crystal & space group & case & functional & remark & density of states within about 0.4 eV of the Fermi level [states/eV per atom] \\
\hline
Al2 Au4 Sr3 & C2/m & - & r2SCAN+SOC & - & 0.500 \\
Co4 Ga1 Ge3 Y2 & C222 & aluminum atom occupying a germanium lattice site (Al_Ge) (4-fold site), 1 in 9 & HSE & doubtful: the cells may differ in a second way, such as a distortion that only some of them made, so their differences needn't come from the stated change & 0.373 \\